First-principles data

Formula  System  Method  Remark  Shortest Ga–Te bond length, q = +1 [angstrom]  Ga dopant offset from the lattice site at q = +1 [angstrom]  Shortest Ga–Te bond length, q = 0 [angstrom]  Ga dopant offset from the lattice site at q = 0 [angstrom]  Shortest Ga–Te bond length, q = -1 [angstrom]  Ga dopant offset from the lattice site at q = -1 [angstrom]
2H-molybdenum ditelluride  gallium substitutional on molybdenum  r²SCAN+rVV10  this charge state isn't settled  2.68  1.06  2.69  0.49  2.75  0.09